Calculated properties

| compound | space group | case | method | remark | result |
|---|---|---|---|---|---|
| triclinic ordered LiIn0.5Al0.5Se0.75S1.25 | P1, no. 1 | - | PBEsol | - | first-shell Al bond distance (max.) 2.398 Å |
| orthorhombic Al12Ta3W | Immm, no. 71 | +3% biaxial strain in the (001) plane | r2SCAN | - | first-shell Al bond distance (max.) 2.923 Å; strain perpendicular to the (001) plane -0.851 % |
| Ti4Mn2Rh4Au2Al3Ga | Fmm2 | - | r2SCAN | - | first-shell Al bond distance (max.) 3.347 Å |
| beta-Mn-type Al2CMo3 | - | +0.8% uniaxial strain along [111] | r2SCAN | doubtful: a reported test of magnetic order or of stability may not show what is said of it | first-shell Al bond distance (max.) 2.961 Å |
| Ni4Ru3Al | Pmmm | +0.75% biaxial strain in the (001) plane | r2SCAN | - | first-shell Al bond distance (max.) 2.592 Å; strain perpendicular to the (001) plane -0.912 % |
| orthorhombic Al4As3N | Amm2, no. 38 | at 8 GPa | r2SCAN | - | first-shell Al bond distance (max.) 2.309 Å; relative volume change -7.527 % |
| β-silver aluminium oxide | - | +0.5% uniaxial strain along [010] | r2SCAN | - | first-shell Al bond distance (max.) 1.764 Å; average transverse strain -0.204 % |
| Ag2Cu2Al | Imm2 | -3% uniaxial strain along [100] | r2SCAN | - | first-shell Al bond distance (max.) 2.952 Å; average transverse strain 1.493 % |